DFT results

With DFT (r2SCAN), we obtain for ZrGe2/InAlP2(001) an interfacial energy of -0.0686 J m-2.

Calculations on Yb/CdS(10-10) with DFT (r2SCAN) yield an interfacial energy of -4.16 J m-2.